Calculated properties

1. the reaction RuCp2* + O* → Ru(cyclo[CCHCHCHCH])(Cp)* + OH* on Ru(0001) precovered with 5.0 O per nm², 1.59 nm² cell: rev-vdW-DF2 (remark: this method missed its lab check on clean surfaces' barriers; only an estimate, as no saddle converged) activation energy relative to the separately adsorbed reactants 0.86 eV
2. Mo(111) surface reaction step Al(CH3)2(s) + MoF6(s) → Al(CH3)2F(s) + MoF5(s), with (s) denoting an adsorbed surface species: rev-vdW-DF2 (remark: this method missed its lab check; a lower minimum lies just before the saddle; the top lies below the separated reactants or products) activation energy relative to the separately adsorbed reactants -1.12 eV